zinc-blende cadmium telluride in F-43m, Zn replacing Cd (ZnCd), charge 0, atom: Cd with 4 Te at 2.84 to 2.85 Å, 4.6 Å from the defect; PBEsol ΔSCF on r2SCAN geometries (remark: such values missed their lab check, which had only other elements); Cd 3d core-level shift (CLS) referenced to the ideal bulk crystal 0.01 eV
zincite (zinc oxide), Pt replacing Zn (PtZn), neutral, 2 unpaired electrons, Pt relaxed off the site, 1e20 defects/cm³; HSE06 (partly with r2SCAN force constants) + T-matrix and Boltzmann transport (remark: the same calculation in r2SCAN missed its lab check; leaves out scattering by the defect's spin or reorientation; the longest shear waves are probably too slow); average rate of phonon scattering by defects at 0.5 THz 0.38 ns⁻¹; average rate of phonon scattering by defects at 1 THz 180 ns⁻¹